Calculated properties

crystal, symmetry, case, theory, net spin moment [μ_B/atom]
Ni9Al2Ge, No. 164, -, GGA-PBE, 0.1
rutile-type cobalt(II) fluoride, -, -2.4% biaxial strain in the (001) plane, PBE+U, 0.0
Co2CrO5, No. 63, -, PBE+U, 0.2
LuRhCo, No. 74, -, PW91, 0.2